First-principles data

According to DFT-r2SCAN, Fe3SnGe2 (P6/mmm) has a ΔH_f of 0.04 eV atom⁻¹.
According to r2SCAN+rVV10, Ti2AsTe6 (C2/m, monoclinic) has a ΔH_f of -0.51 eV atom⁻¹.
At the r2SCAN+rVV10 level, C2H8N2O3 (Pna21, orthorhombic) shows a ΔH_f of -0.36 eV atom⁻¹.
At the r2SCAN+rVV10 level, Y3GaS (Cmcm, orthorhombic) shows a ΔH_f of -1.26 eV atom⁻¹.